Calculated properties

Bi8K2S13 (space group #12) was studied in r2SCAN+rVV10, where its mean Bader charge (K) equals 0.83 e, its mean Bader charge (Bi) equals 1.35 e and its mean Bader charge (S) equals -0.96 e.
InNb4Te8 (space group Imm2) was studied in r2SCAN+rVV10 shifted to the HSE06 gap, where its refractive index at 589 nm (along a) equals 3.44, its refractive index at 589 nm (along b) equals 3.39 and its refractive index at 589 nm (along c) equals 3.37.